* Ca2AlGa3Te8 (space group Pm): GW (G₀W₀@r2SCAN) calculated E_gap 1.48 eV